First-principles data

crystal	system	method	remark	result
3-atom platinum nucleus on the clean monoclinic HfO2(-111) surface	most favorable adsorption geometry found, cluster unreacted with the surface	rev-vdW-DF2	the same calculation in r2SCAN+rVV10 missed its lab check	E/atom above the bulk metal 1.79 eV
Co_3 cluster on the bare buckled-dimer Si(100) surface in its p(2×2) cell	most favorable adsorption geometry found, cluster unreacted with the surface	PBEsol	the same calculation in r2SCAN+rVV10 missed its lab check; an atom lies within the surface; rests on an intact structure that is metastable against reacting with the surface; a cluster changed between flat and heaped in this method; the flat form isn't level	E/atom above the bulk metal 0.21 eV; cluster binding energy per atom with respect to atoms in vacuum (> 0 if bound) 5.61 eV
5-atom Rh cluster on a free-standing MoS2 monolayer with 1/16 of the top-layer S atoms removed	most favorable adsorption geometry found, cluster unreacted with the surface	PBEsol	the same calculation in r2SCAN+rVV10 missed its lab check	E/atom above the bulk metal 1.65 eV; cluster binding energy per atom with respect to atoms in vacuum (> 0 if bound) 5.03 eV
a 5-atom Cu cluster on TiN(111), with a full layer of O in the places of the next N, and H on one O in three	lowest form found, unreacted with the surface	PBEsol	the same calculation in r2SCAN+rVV10 missed its lab check; an idealized termination	E/atom above the bulk metal 1.57 eV; cluster binding energy per atom with respect to atoms in vacuum (> 0 if bound) 2.50 eV; fragmentation energy into adsorbed clusters of 3 and 2 atoms 1.82 eV
a 6-atom Ru cluster on α-cristobalite SiO2(101) with 4.9 F per nm²	lowest form found, unreacted with the surface	PBEsol	the same calculation in r2SCAN+rVV10 missed its lab check; rests on an intact structure that is metastable against reacting with the surface	E/atom above the bulk metal 3.23 eV; cluster binding energy per atom with respect to atoms in vacuum (> 0 if bound) 4.54 eV; fragmentation energy into adsorbed clusters of 4 and 2 atoms 7.29 eV; fragmentation energy into adsorbed clusters of 3 and 3 atoms 6.93 eV